Simulation summary

Sc2NiPtSb2 [Pm, no. 6] by r²SCAN shifted to the HSE06 gap -> computed absorption edge offset above E_g 1.02 eV, lowest photon energy with direct absorption coefficient α_dir ≥ 10 μm⁻¹ 1.55 eV, coefficient of direct absorption for 589 nm light 31 per μm, limiting efficiency of a 0.5-micrometre-thick solar cell based on the direct absorption spectrum 3.2 %
Sr4Ru2O9 [P321, no. 150] by r²SCAN shifted to the HSE06 gap -> ordinary index n_o at 589 nm (E ⊥ c) 2.31, refractive index along the c axis at 589 nm 2.27
NaInS2 [R-3m] by DFT (r2SCAN) -> elastic modulus c11 114 GPa, elastic modulus c12 38.8 GPa, elastic modulus c13 25.7 GPa, elastic modulus c33 79.4 GPa, elastic modulus c44 28.8 GPa, elastic modulus c14 3.0 GPa
AgPdSbSe3 [P212121, no. 19] by r²SCAN+rVV10 -> Bader partial charge averaged over Ag sites 0.32 e, Bader partial charge averaged over Pd sites 0.14 e, Bader partial charge averaged over Sb sites 0.95 e, Bader partial charge averaged over Se sites -0.47 e
ScPd2Zn3 [P6/mmm, no. 191] by DFT (r2SCAN) -> Bader partial charge averaged over Sc sites 1.64 e, Bader partial charge averaged over Pd sites -0.89 e, Bader partial charge averaged over Zn sites 0.05 e
Y6Al2C [Fm-3m, no. 225] by DFT (r2SCAN) -> elastic modulus c11 113 GPa, elastic modulus c12 35.6 GPa, elastic modulus c44 50.8 GPa
Y2GeSe [I41/amd, no. 141] by r²SCAN+rVV10 (remark: metallic, and in good metals electrons carry most of the heat) -> K/μ 1.45, longitudinal sound velocity 5.11 km/s, transverse elastic wave velocity v_t 3.06 km/s, mean acoustic wave velocity 3.39 km/s, θ_D 347 K, minimum phonon thermal conductivity 0.74 W/m·K
Eu3P3N7 [P2/c, no. 13] by DFT (r2SCAN) -> valence-band effective DOS at 300 K 1.8e+21 cm⁻³, separation of the two highest valence bands in the VBM spin channel 0.00 eV, splitting between the highest spin-up and highest spin-down valence states 2.78 eV
Ba2CaRhO6 [Fm-3m, no. 225] by DFT (r2SCAN) -> elastic modulus c11 229 GPa, elastic modulus c12 63.8 GPa, elastic modulus c44 51.5 GPa
K3YU2O9 [P-3m1, no. 164] by DFT (r2SCAN) -> computed energy gap 2.2 eV
K2TcBrCl5 [I4mm] by r²SCAN+rVV10 -> hole eff. mass (ab plane) 1.5 m_e
Rh2HfGa [I4/mmm, no. 139] by DFT (r2SCAN) -> ε_2^inter(3 eV) 16, ε_2^inter(5 eV) 14